Q: What does SevenNet-0 (machine-learned potential) give for Zr$_{2}$SrPbO$_{6}$ (P4/mmm)?
A: The volume is 15 Å3/atom.

Task: estimate the LDA result for Ni$_{4}$Co$_{2}$FeMn (Pmm2).
Answer: total magnetic moment per atom 1.3 μ_B/atom

Q: What does PET-OMat-S (machine-learned potential) give for CsRbTeI6 (F-43m)?
A: The incompressibility is 7 GPa.

Q: What does MACE-MPA-0+D3(BJ) (machine-learned potential) give for AlIn$_{2}$PAs$_{2}$ (Cm)?
A: The volume is 26 Å3/atom.